Calculations on Cu₂Ta₃NbSb₆ [Fmm2, no. 42] with PBEsol+DMFT yield a largest lasting moment of a d shell in the paramagnet of 0.152 μB, a largest instantaneous moment of a d shell of 1.761 μB and a mass enhancement of the quasiparticles of 1.031.

Experiment gives WSi2 (C11 tetragonal, I4/mmm) a formation enthalpy of -22 kcal/mol, or -0.318 eV/atom. With MS0, we obtain for hexagonal tungsten silicide [P6₂22, no. 180] a formation energy of -0.07 eV per atom.

With DFT (r2SCAN), we obtain for the (110) face of Ba₂IrO₆ [Fm3̄m, no. 225] (8.6 Å thick) a surface energy of 0.46 J/m².

Calculations on Cd₂HgSeTe₂ [Cm, no. 8] with Stillinger-Weber (force field) yield a bulk modulus of 46 GPa.

With PET-OMat-S (machine-learned potential), we obtain for Cd₄Hg₄TeS₇ [P1, no. 1] a volume of 27.7 Å³ per atom.

Calculations on the (110) face of La₈Ag₂Al [C2/m, no. 12] (9.8 Å thick) with BLYP (remark: doubtful: it includes the strain energy of another functional's geometry) yield a surface energy of 0.75 J/m².

Calculations on HfNb2Zr3GeSi2 [Amm2] with PET-MAD-S 1.6 (machine-learned potential) yield a shear modulus (Hill average) of 64.49 GPa, a Young's modulus (Hill average) of 166.0 GPa, a highest zone-centre vibration of the computed cell of 376.1 cm⁻¹, a Poisson's ratio (Hill average) of 0.287, a longitudinal speed of sound in a polycrystal of 5.340 km/s and a transverse speed of sound in a polycrystal of 2.919 km/s.

Calculations on the (112̄0) face of BaMg₂Au [R3m, no. 160] (7.2 Å thick) with HISS yield a calculated band gap of 0.00 eV.

Calculations on a neutral Nb vacancy in NbWSi3C5 [P3m1] (40-atom cell) with HISS+SOC yield a density of states within about 0.4 eV of the Fermi level of 0.155 states/eV per atom.

Calculations on a neutral vacant Zr site (Va_Zr) in ZrAuGe₂ [P4/mmm, no. 123] (periodic cell with 32 atoms) with DFT-PBEsol yield a density of states within about 0.4 eV of the Fermi level of 0.484 states/eV per atom.

Calculations on a Br-for-S substitution (Br_S) (next to 1 Ga and 2 In) in InGaS₂Se [Cm, no. 8] (1/12 substitution) with DFT (r2SCAN) yield a lattice constant a of 13.17 Å, a lattice constant b of 3.902 Å, a lattice constant c of 5.563 Å, a mean distance from the doped site to its 3 nearest neighbours of 2.745 Å and a change in volume per atom of 2.911 %.

Calculations on Ni₃Pd₂Ag₃ [C2, no. 5] with DFT (r2SCAN) yield a density of states within about 0.4 eV of the Fermi level of 0.770 states/eV per atom, a spin polarisation near the Fermi level of -61.08 % and a largest spin moment on one atom of 0.752 μB.

Calculations on an As-for-Te substitution (As_Te) (site 2 of 4) in Cd₅ZnSe₂Te₄ [P3m1, no. 156] (1/16 substitution) with DFT (r2SCAN) yield a lattice constant a of 4.458 Å, a lattice constant c of 22.02 Å, a mean distance from the doped site to its 4 nearest neighbours of 2.546 Å and a change in volume per atom of -1.067 %.

With WC, we obtain for an O-for-P substitution (O_P) (site 3 of 5) in TaNb₇P₈ [Cmm2, no. 35] (x_O = 12.5%) a density of states within about 0.4 eV of the Fermi level of 0.356 states/eV per atom.

Calculations on TiNbZnSn [Pmmm, no. 47] with DFT (r2SCAN) yield a lattice constant a of 3.962 Å, a lattice constant b of 4.055 Å and a lattice constant c of 4.307 Å.

With DFT (LDA), we obtain for a neutral Ca antisite on the Sb site (Ca_Sb) in CaSb [P6₃/mmc, no. 194] (32-atom simulation cell, Sb-rich chemical potentials) (remark: doubtful: it includes the strain energy of another functional's geometry) a formation energy of 2.30 eV.

Calculations on an In-for-Ge substitution (In_Ge) in K₂MnGeF₆ [R3̄, no. 148] (1/4 substitution) with DFT-PBEsol yield a net spin moment of the cell of 19 μB and a largest spin moment on one atom of 4.256 μB.

With DFT (r2SCAN), we obtain for a neutral vacant Se site (Va_Se) (site 2 of 3) in Cd₂HgSe₃ [P2₁, no. 4] (24-atom simulation cell, with respect to the elemental phases) a formation energy of 1.85 eV.

With r²SCAN+rVV10, we obtain for a neutral Pt antisite on the Mn site (Pt_Mn) in MnPt₂Cu₅ [Pbam, no. 55] (32-atom simulation cell, with respect to the elemental phases) (remark: doubtful: it includes the strain energy of another functional's geometry) a formation energy of 0.79 eV.

Calculations on the (101) face of Sc₃Rh₂Al [P4/mmm, no. 123] (12.3 Å thick) with SG4 (remark: doubtful: it includes the strain energy of another functional's geometry) yield a surface energy of 2.04 J/m².

Calculations on Al₅Ga₃Ge₄O₂₀ [P1, no. 1] with PBEsol+D3(BJ) (remark: doubtful: it includes the strain energy of another functional's geometry) yield an energy of mixing from Ga2GeO5 and Al2GeO5 in the Pnnm structure of 0.569 meV/atom.

Calculations on a film with its surfaces parallel to the (100) planes of HfTiC₂ (slab thickness ca. 10 Å, Miller indices {110} in the underlying cubic lattice, Cr substitution at the outermost Ti positions) with hybrid DFT (HSE06) yield a density of states within about 0.2 eV of the Fermi level of 0.149 states/eV per atom, a spin polarisation near the Fermi level of 54.06 % and a largest spin moment on one atom of 2.397 μB.

With DFT-PBEsol, we obtain for Pb₃CdSeTe₃ [Cm, no. 8] a calculated smallest direct gap of 0.825 eV.

Calculations on the (110) surface of CoPt3Cu2 [Pmm2] (6.5 Å film) with hybrid DFT (HSE06) yield a net magnetic moment of 0.55 μB per atom.